{"formula": "reduced-density amorphous InGaZnO₄ (ρ = 5.24 g cm⁻³)", "case": "O atom (bonded to 2 In and 1 Zn; 3.96 Å from the defect) at interstitial H (charge +1; as a hydroxyl; nearest metals Zn at 2.7 Å, Zn at 2.7 Å, Zn at 2.7 Å, Zn at 3.5 Å and In at 3.8 Å)", "xc": "LAK on r2SCAN geometries", "remark": "such values missed their lab check; a learned potential made the glass", "oxygen-17 quadrupolar coupling C_Q [MHz]": 3.43}